DFT results

Within PBEsol on HSE06 geometries, substitutional P on the O site in zinc(II) oxide (charge 0, spin 1/2, about C1 symmetry, nucleus: Zn with 3 O at 1.94 to 1.97 Å and 1 P at 2.27 Å, 2.27 Å from the atom with the most spin) is found to have a ⁶⁷Zn quadrupolar coupling constant C_Q of 11.4 MHz and a net spin within the atom's Voronoi cell of 0.052 electrons.